{"formula": "w-indium mononitride(11-20) surface", "case": "t_film = 7.1 Å", "measured": "bulk InN (P63mc): band gap = 0.7 eV (approximate)", "xc": "GGA-PBE", "computed band gap [eV]": 0.51}
{"formula": "Al4CuAu", "sg": "I422, #97", "xc": "EAM (force field)", "lowest optical phonon at the zone centre (negative if imaginary) [cm⁻¹]": 14.45}
{"formula": "ZrHfSi2O8", "sg": "I-4, #82", "case": "substitutional Cl impurity at the O site (site 1 of 2), 1 out of 16", "xc": "PW91", "remark": "doubtful: it includes the strain energy of another functional's geometry", "substitution energy [eV]": 6.17}
{"formula": "ordered Hf0.5Zr0.5Br4", "sg": "P2, #3", "xc": "PBE+D3(BJ)", "remark": "doubtful", "hole mass (harmonic mean over directions) [m_e]": 1.297}
{"formula": "stannite Cu2ZnGeS4", "sg": "I-42m", "case": "neutral Zn vacancy, 32-atom cell", "xc": "PW91", "remark": "doubtful: the moment doesn't fit the electron count, so bands are partly filled on this k-mesh", "net spin moment of the cell [μB]": 0.840, "largest spin moment on one atom [μB]": 0.050}
{"formula": "Mo2Hf2CN", "sg": "Cmmm, #65", "case": "substitutional P impurity at the N site, 1 out of 4", "xc": "LDA", "density of states within about 0.4 eV of the Fermi level [states/eV per atom]": 0.624}
{"formula": "Al2GaScP4", "sg": "Pm, #6", "xc": "r²SCAN", "mean electron mass [electron masses]": 0.38}
{"formula": "Ti2PbBaO6", "sg": "I4mm, #107", "case": "neutral Li interstitial defect, supercell of 30 atoms", "xc": "GGA-PBEsol", "largest shift of a host atom [Å]": 0.301}
{"formula": "stannic sulfide (SnS2)", "sg": "I41/amd, #141", "case": "substitutional In impurity at the Sn site, 1 out of 8", "measured": "undoped SnS2 (berndtite, P-3m1): band gap = 2.1 eV", "xc": "GGA-PBE", "remark": "doubtful: the moment doesn't fit the electron count, so bands are partly filled on this k-mesh", "computed widest gap near the Fermi level [eV]": 1.019, "computed gap between filled and empty levels [eV]": 0.000}
{"formula": "YSc2InN4", "sg": "C2/m", "xc": "LDA", "volume [Å³ per atom]": 12.1}
{"formula": "Sn3SiC4", "sg": "P-43m", "xc": "r²SCAN", "bulk modulus [GPa]": 157}
{"formula": "ordered In0.8Al0.2P(100) surface", "sg": "Imm2, #44", "case": "t_film = 6.2 Å", "xc": "GGA-PBE", "ionization potential [eV]": 5.35}
{"formula": "CuKH3", "sg": "I4/mcm, #140", "case": "substitutional Y impurity at the K site, 1 out of 8", "xc": "r²SCAN", "lattice constant a [Å]": 5.668, "mean distance from the doped site to its 12 nearest neighbours [Å]": 2.424}
{"formula": "ordered InSe0.5S0.5", "sg": "P63mc, #186", "xc": "PBE+D3(BJ)", "computed smallest direct gap [eV]": 0.572}
{"formula": "GaAlSc2O6", "sg": "Cm, #8", "xc": "SevenNet-l3i5 (machine-learned potential)", "bulk modulus [GPa]": 154}
{"formula": "hexagonal trisodium antimonide", "sg": "P63/mmc, #194", "measured": "band gap = 1.1 eV (α)", "xc": "PBE+D3(BJ)", "computed widest gap near the Fermi level [eV]": 0.446, "computed gap between filled and empty levels [eV]": 0.446}
{"formula": "zinc blende boron monophosphide(110) surface", "sg": "F-43m, #216", "case": "t_film = 7.9 Å", "xc": "GGA-PBE", "surface energy [J/m²]": 1.96}
{"formula": "In3AlO6", "sg": "R3", "case": "neutral In-on-Al antisite, 40-atom cell", "xc": "GGA-PBE", "mean outward shift of the defect site's first shell of neighbours [Å]": 0.172, "largest shift of a host atom [Å]": 0.212}
{"formula": "Al2CuNi", "sg": "P4/mmm, #123", "case": "neutral Al vacancy, supercell of 32 atoms", "xc": "GGA-PBE", "density of states within about 0.4 eV of the Fermi level [states/eV per atom]": 0.302}
{"formula": "Cu3Au-type Pt3Mn(111) surface", "case": "t_film = 9.1 Å", "xc": "GGA-PBEsol", "work function [eV]": 5.25}
{"formula": "Cd3Se2S", "sg": "Cc, #9", "xc": "r²SCAN", "volume [Å³ per atom]": 27.6}
{"formula": "Ni2BaPAs(100) surface", "sg": "I4mm, #107", "case": "t_film = 5.9 Å", "xc": "GGA-PBEsol", "density of states within about 0.2 eV of the Fermi level [states/eV per atom]": 0.642}
{"formula": "B6AsP2Sb3", "sg": "P31m, #157", "xc": "HSE06", "remark": "doubtful: it includes the strain energy of another functional's geometry", "energy of mixing from B2PSb and B2AsSb in the P3m1 structure [meV/atom]": -4.655}
{"formula": "NaCl-type magnesium selenide", "case": "neutral Mg vacancy, Se-rich case, periodic cell with 54 atoms", "xc": "GGA-PBE", "defect formation energy [eV]": 1.60}